First-principles data

Q: What does r2SCAN+rVV10 give for CdF2·2H2O in P4_2/nmc, no. 137?
A: The mass per unit volume is 3.81 g/cm3 and the atomisation energy per atom is 3.54 eV atom⁻¹.

Task: estimate the r2SCAN+rVV10 result for HgSe26Sn13 in R-3, no. 148.
Answer: mass per unit volume 5.92 g/cm3, energy relative to the most stable decomposition products 10 meV/atom, atomisation energy per atom 3.33 eV atom⁻¹ and DOS at EF 0.07 per eV per atom

Task: estimate the r2SCAN result for Sc3O2Se2 in R-3m.
Answer: mass per unit volume 4.78 g/cm3, energy relative to the most stable decomposition products 45 meV/atom, atomisation energy per atom 6.07 eV atom⁻¹ and DOS at EF 0.39 per eV per atom

Task: estimate the r2SCAN result for chalcopyrite As2MgSi in I-42d, no. 122.
Answer: mass per unit volume 3.59 g/cm3, energy relative to the most stable decomposition products -21 meV/atom and atomisation energy per atom 3.45 eV atom⁻¹